Compound	Symmetry	Theory	Energy of formation [eV/atom]
SrHfMn2Ga10	Pmmm	PBE	-0.2